compound, space group, system, method, result
Sc₂H₂S, P3̄m1, spin-orbit: if heavy, r2SCAN with the coupling to phonons, "electronic heat capacity coefficient calculated with r2SCAN, after any correction for spin-orbit interaction 2.24 mJ/(mol K²)"
ScTiWC₃, P3m1, -, r2SCAN meta-GGA, elastic shear modulus 193 GPa; E-modulus 466 GPa
RhGa₃, P4₂/mnm, (111) face, r2SCAN meta-GGA, work function Φ 4.53 eV
Cr₄Ti₅GeO₁₈, P1̄, -, "HSE06, on the structure from r2SCAN+U, of the electrons alone, at long wavelengths", refractive index 2.302
Tl₂ZnSnTe₄, I4̄2m, temperature: 300, r2SCAN+rVV10, "κph ∥ c (300 K, BTE, r2SCAN) 0.75 W m-1 K-1"
Pd5Ag3Au4, P-4m2, (113) surface, r2SCAN meta-GGA, E_surf 1.19 J m-2
MgCd₃S₄, P4̄3m, temperature: 300, "Boltzmann equation in PET-MAD, on a structure that the potential relaxed and DFT didn't", "relative coherence contribution to the lattice thermal conductivity at 300 K (BTE, machine-learned potential) 2.52 %; four-phonon scattering fraction for heat-carrying phonons at 300 K (BTE, MLIP) 20.0 %; phonon MFP at 50% of cumulative κL at 300 K from the Boltzmann transport equation with an MLIP 134.2 nm; MLIP lattice thermal conductivity in the a direction at 300 K from the phonon BTE 8.69 W m-1 K-1; κL along b at 300 K (BTE, MLIP) 8.69 W m-1 K-1; κL along c at 300 K (MLIP-BTE) 8.69 W m-1 K-1"
SrSnO₂, C2/c, -, r2SCAN meta-GGA, V/N 17.1 Å3/atom
RbDyP₂O₇, P2₁/c, -, "HSE06, on the structure from r2SCAN, of the electrons alone, at long wavelengths", optical birefringence from the HSE06 hybrid functional 0.016; HSE06 refractive index 1.545
K₂Zn₃SnTe₆, C2/c, temperature: 300, "Boltzmann equation in PET-MAD, on a structure that the potential relaxed and DFT didn't", average phonon linewidth-to-frequency ratio at 300 K from the Boltzmann transport equation with a machine-learned interatomic potential 19.17 %
Ce₃N₄, I4̄3d, -, HSE06 hybrid DFT, computed minimum direct band gap 2.56 eV; calculated density 7.96 g cm⁻³; decomposition energy (negative if stable) 96 meV/atom
MgH₂Te₂, P3̄m1, -, r2SCAN+rVV10, calculated density 4.01 g cm⁻³; decomposition energy (negative if stable) 202 meV/atom; cohesive energy Ec 2.53 eV per atom
Pb₃HgTi₄O₁₂, I4mm, -, r2SCAN meta-GGA, B0 81 GPa
lutetium pyrogermanate, C2/m, -, HSE06 hybrid DFT, computed minimum direct band gap 5.75 eV
IrGaGe, P4mm, -, r2SCAN meta-GGA, calculated density 11.42 g cm⁻³; cohesive energy Ec 4.85 eV per atom; total density of states (TDOS) at EF 0.366 per eV per atom
Fe2Pt2O7, P-1, -, r2SCAN+U, maximum atomic magnetic moment μ_max 3.84 μB; magnetization 0.00 T; energy of the lowest non-ferromagnetic order relative to the ferromagnetic state -113 meV per magnetic atom